DFT results

Compound, Case, Method, Remark, Result
"(0001)-oriented α-quartz SiO2 with 2 F in place of each of 2.8 O atoms per nm² of its originally bare, siloxane-bridged surface", in-plane supercell area: 1.44 nm2, r2SCAN+rVV10, "a rebuilt layer, which a real surface needn't reach", valence-band maximum (VBM) of the upper half-slab on the absolute vacuum scale -9.09 eV; CBM of the slab's upper half vs. vacuum -1.94 eV
the reaction TaI5(g) + 2 SiCl4(g) + 13/2 H2(g) → TaSi2(s) + 8 HCl(g) + 5 HI(g), -, optB88-vdW//rev-vdW-DF2, "this method missed its lab check, putting depositions too far uphill", E_elec(products) − E_elec(reactants) 8.84 eV; ΔG at 200 °C with each gas at 1 bar 6.00 eV; ΔG at 300 °C with each gas at 1 bar 5.44 eV; ΔG at 400 °C with each gas at 1 bar 4.88 eV
reaction Mo(C6H6)* + O* → Mo* + cyclo[CH(O)CHCHCHCHCH]* on Mo(110), -, r2SCAN+rVV10//rev-vdW-DF2, "the same calculation in rev-vdW-DF2 missed its lab check; only an estimate, as no saddle converged", reaction barrier referenced to the separately adsorbed reactants 2.01 eV
am-InGaZnO4, "O atom (neighbours Ga at 1.86 Å (which has 4 O), Zn at 1.99 Å (4 O), In at 2.14 Å (6 O); 2.71 Å from the defect) at an O vacancy (charge 0; the missing O was bonded to 3 In and 1 Zn; nearest metals In at 1.5 Å, In at 2.0 Å, In at 2.4 Å, Zn at 2.5 Å and Zn at 3.1 Å), 1 eV broadening, energies calibrated against the measured ZnO peak", r2SCAN with half a core hole, not checked against measurements; a learned potential made the glass, O K-edge XAS peak cross-section (1st of 3 peaks) 1.13 Mb; cross section at the 2nd of 3 maxima in the O K-edge NEXAFS 0.81 Mb; photoabsorption cross-section σ at the 3rd of 3 O K-edge peaks 0.55 Mb
isolated system of one neutral phosphorus atom and one neutral krypton atom, "unrestricted formalism, lowest electronic state obtained", scalar-relativistic r2SCAN, -, ⟨S^2⟩ at 1.8 Å separation 0.76; ⟨S^2⟩ at 2 Å separation 0.76; ⟨S^2⟩ at 2.2 Å separation 0.76; ⟨S^2⟩ at 2.4 Å separation 3.75; ⟨S^2⟩ at 2.6 Å separation 3.75; ⟨S^2⟩ at 2.8 Å separation 3.75
amorphous Al2O3 with 7.2 OH/nm², "reaction O-H* + MoO2Cl2 → O-MoO2Cl* + HCl at a full inhibitor layer of chlorotrimethylsilane (bound by SiMe3Cl + H* → SiC3H9* + HCl; 2.7 per nm²), A = 1.11 nm², P = 10 Pa", transition-state theory on r2SCAN+rVV10, not checked against measurements; one patch of a glass that a learned potential made; the slab has a lower form; with estimated vibrations, "log10 of the site-normalised net rate (s⁻¹) at 250 °C, parallel reactions not considered -2.2; log10 of the site-normalised net rate (s⁻¹) at 400 °C, parallel reactions not considered -2.0; log10 of the site-normalised net rate (s⁻¹) at 550 °C, parallel reactions not considered -1.8"
baddeleyite-type HfO2, "Hf-site vacancy, N↑ − N↓ equivalent to 0 μB at q = -2 and 1 μB at q = -3, higher-lying local minimum at q = -3", r2SCAN, one charge is never the lowest (negative U); one vibration describes it poorly; from an extrapolated curve; such values missed their lab check, dimensionless Huang–Rhys coupling constant S for the defect relaxing in charge state -2 from its charge -3 geometry 30; dimensionless Huang–Rhys coupling constant S for the defect relaxing in charge state -3 from its charge -2 geometry 130
gaseous GeH2(OH2), name: aquadihydridogermanium, CCSD(T)//ωB97X-D3(BJ), not checked against measurements, "vertical ionization energy 8.54 eV; adiabatic ionization energy 7.76 eV; EA (adiabatic, anion made up of loosely associated fragments) 1.03 eV; vertical detachment energy (VDE) of the anion as a loosely bound fragment complex 1.50 eV"
the gas-phase dissociation WH4 → WH3 + H, -, ωB97M-V//ωB97X-D3(BJ), not checked against measurements, bond dissociation energy at 0 K 2.95 eV
reaction Ti(CH3CH(CH3)O)* → Ti(CH3C(CH3)O)* + H* on Al-terminated Al3Ti(110), -, rev-vdW-DF2, this method puts whole depositions too far uphill, Δ_rE for separately adsorbed species 0.52 eV
L12 Pt3Lu, -, PBEsol + Boltzmann transport with electron-phonon scattering, the same calculation in r2SCAN missed its lab check, phonon-limited electrical resistivity at 295 K 13.8 μΩ-cm; EMFP at 295 K (ρλ product / phonon-limited resistivity) 7.50 nm
amorphous In2O3, "In atom (bonded to 5 O; to 6 O without the defect; 2.47 Å from the defect) at an O vacancy (charge +2; the missing O was bonded to 4 In; nearest metals In at 2.3 Å, In at 2.5 Å, In at 2.5 Å, In at 2.6 Å and In at 3.1 Å)", LAK on r2SCAN geometries, "such values missed their lab check, which had only other elements; a learned potential made the glass", ¹¹⁵In NQCC (C_Q) 227 MHz